DFT results

With DFT-r2SCAN, we obtain for IrBa2O4(001) surface in I4/mmm (19.6 Å film) a work function of 2.04 eV.
With DFT-r2SCAN, we obtain for Ag in C2/m a density of states within about 0.4 eV of the Fermi level of 0.264 states/eV per atom.
With DFT-r2SCAN, we obtain for the (001) surface of scheelite-type NaO4I in I41/a (14.7 Å film) an electron affinity of 5.94 eV.
With PBE+D3(BJ), we obtain for TaTe2 in P63/mmc an energy of formation of -0.32 eV per atom.
Calculations on Al substituting for In in LaNbInC in P63mc (12.5% Al) with revPBE yield a density of states within about 0.4 eV of the Fermi level of 0.656 states/eV per atom.
Calculations on ordered Ga0.75Al0.25As0.75Sb0.25(010) surface in Cm (8.2 Å film) with DFT-PBEsol yield an electron affinity of 4.12 eV.
With HSE06@PBE, we obtain for the (110) surface of Pb2SSe in P4/mmm (9.0 Å film) an ionization potential of 4.55 eV.
With r2SCAN+D3(BJ), we obtain for a nanosheet of BeSiCTe in R3m (2 layers) (remark: doubtful) a work function of 4.97 eV.
With DFT-PBEsol, we obtain for Si(P) in SnCa2PCl3 in P4/mmm (1 in 4) a lattice constant a of 5.771 Å, a lattice constant c of 5.527 Å, a mean distance from the doped site to its 6 nearest neighbours of 2.837 Å and a change in volume per atom of 0.742 %.
Calculations on Cd(Al) (next to 8 Al, 2 Ti and 2 W) in Al6WTi in C2/m (1 in 18) with AM05 yield a density of states within about 0.4 eV of the Fermi level of 0.307 states/eV per atom.
Calculations on orthorhombic NiGe(010) surface (8.6 Å film) with DFT-PBEsol yield a mean distance to the nearest neighbour of 2.310 Å, a distance between the film's outermost nuclei of 6.861 Å and a shortest distance between two atoms of 2.294 Å.
Calculations on Hf5C2N3(110) surface in I4/mmm (9.1 Å film) with DFT-PBEsol yield a mean distance to the nearest neighbour of 2.184 Å, a distance between the film's outermost nuclei of 6.979 Å and a shortest distance between two atoms of 2.081 Å.
With PBE+rVV10L, we obtain for the (010) surface of α-SnS in Pnma (6.0 Å film) (remark: doubtful: it includes the strain energy of another functional's geometry) a surface energy of 0.55 J/m².
Calculations on Al(C)⁰ (next to 6 Ti) in AlTaTiC in P-3m1 (32-atom cell) with DFT-PBEsol yield a mean outward shift of the defect site's first shell of neighbours of 0.250 Å and a largest shift of a host atom of 0.250 Å.
Calculations on Pb2SnS3(100) surface in Immm (8.3 Å film) with DFT-r2SCAN yield an ionization potential of 4.55 eV.
Calculations on Sb2STe2 in R3m with PBE+D3(BJ) yield a lattice constant a of 4.144 Å, a lattice constant c of 28.68 Å, a density of 6.198 g/cm³, a mean distance to the nearest neighbour of 2.899 Å and a mean spacing of the layers of 9.559 Å.